DFT results

Crystal; Symmetry; Method; Shear modulus (Hill average) [GPa]; Young's modulus (Hill average) [GPa]; Elastic constant C11 [GPa]; Elastic constant C12 [GPa]; Elastic constant C13 [GPa]; Elastic constant C33 [GPa]
tetragonal LiAgIn₂Se₄ (lithium silver indium selenide); #82; MACE-MPA-0 (machine-learned potential); 12.89; 34.28; 43.70; 27.42; 29.40; 42.38